removal of one chlorine atom from an isolated GaCl3(C2H4) molecule to leave GaCl2(C2H4); B2GP-PLYP-D3(BJ)//ωB97X-D3(BJ) (remark: not checked against measurements); bond dissociation energy (BDE) at 0 K 4.13 eV
dissociative attachment process e + SiHF2 → H + SiF2⁻ in the gas phase; r2SCAN-D4//ωB97X-D3(BJ) (remark: not checked against measurements); thermochemical threshold at 0 K 1.50 eV
gas-phase reaction Fe(C4H6)(CO)3 → Fe(CO)3 + butadiene, C4H6: butadiene; PBE0-D3(BJ); r_min(Fe–C), leaving ligand, reactant 2.039 Å; upper end of the range of Fe–C distances to the leaving ligand in the optimized reactant structure 2.081 Å; Wiberg-Mayer bond order to the leaving group (total) 1.48; Bader charge of the leaving ligand in the reactant -0.27 e; electronic dissociation energy to unrelaxed fragments 431 kJ mol⁻¹
bare platinum(111) versus amorphous SiO2, OH coverage 4.1 nm⁻², initial uptake of HfCl4 after the inhibitor (dimethylamino)trimethylsilane (100 Pa; a full layer wherever it stays), precursor at 10 Pa; transition-state theory on optB88-vdW//r2SCAN+rVV10 (no better than guessing on published processes) (remark: r2SCAN+rVV10 missed its lab check on sticking probabilities; first steps on ideal surfaces, not a film's selectivity; one patch of a glass that a learned potential made; the limits are for a further step that takes 1 s or no time; the slab has a lower form; this approach missed its lab check on selectivity; uptake on Pt(111) is rough; uptake on SiO2 may be too high); lower limit of the common logarithm of the Pt(111)-to-SiO2 uptake-rate ratio at 150 °C 7.0; lower limit of the common logarithm of the Pt(111)-to-SiO2 uptake-rate ratio at 250 °C 3.5; upper limit of the common logarithm of the uptake rate on Pt(111) divided by that on SiO2, 150 °C 10.0; upper limit of the common logarithm of the uptake rate on Pt(111) divided by that on SiO2, 250 °C 8.1